Simulation summary

r2SCAN+rVV10 with HSE06 band edges gives interstitial As in rhombohedral Bi2Te3 (R-3m) (in the growth that favours it most, with chemical potentials relative to the elements of 0 eV for As) (remark: a lower state may be missing; the defect may not keep this charge in a larger cell; not checked against measurements) a defect formation energy ΔHD,q (q = -3, EF = EV) of 4.98 eV.
ωB97M-V//ωB97X-D3(BJ) predicts that gaseous GaMe3(thf) (name: trimethyl(tetrahydrofuran)gallium) (remark: not checked against measurements) has a vertical IP of 8.75 eV and an adiabatic IP of 7.61 eV.